Computed values

| crystal | space group | theory | result |
|---|---|---|---|
| Cu(AsF6)2 | P-1 | r²SCAN+U+rVV10 | highest spin moment in any atom-centred sphere 0.83 Bohr magnetons |
| Zr6SnSb | Amm2 | r²SCAN | average volume of zirconium atoms by Bader partitioning 19.5 Å3; average volume of tin atoms by Bader partitioning 30.0 Å3; average volume of antimony atoms by Bader partitioning 30.7 Å3 |
| Ag5GeTe6 | C2/m | r²SCAN+rVV10 | shortest Ag–Te bond length 2.81 Å; shortest Ge–Te bond length 2.87 Å |
| Cs4Au6S5 | P31m | r²SCAN+rVV10 shifted to the HSE06 gap | threshold energy for direct absorption of 1 per micrometer 3.28 eV; calculated absorption threshold measured from the band-gap energy 0.16 eV; threshold energy for direct absorption of 10 per micrometer 3.86 eV; optical absorption coefficient for vertical transitions at a wavelength of 589 nm 0.00 per μm; ideal PCE at 0.5 μm absorber thickness (direct transitions only) 2.3 % |
| NiPd2B | Pmma | r²SCAN | V/N 11.6 A^3/atom |
| GdCd2 | P6/mmm | r²SCAN | interband imaginary permittivity ε″ at 0.5 eV 31; interband imaginary permittivity ε″ at 0.75 eV 29; interband imaginary permittivity ε″ at 1 eV 30; interband imaginary permittivity ε″ at 1.25 eV 23; interband imaginary permittivity ε″ at 1.5 eV 26; interband imaginary permittivity ε″ at 2 eV 15 |
| SrAgMnTe3 | P21/m | r²SCAN+rVV10 | stiffness coefficient c44 13.7 GPa; stiffness coefficient c55 8.3 GPa; stiffness coefficient c66 15.6 GPa; stiffness coefficient c15 -4.7 GPa; stiffness coefficient c25 -2.9 GPa; stiffness coefficient c35 3.2 GPa |
| Ti3Ir2Pt | Cmmm | r²SCAN | Fermi-level density of states 0.79 per eV per atom |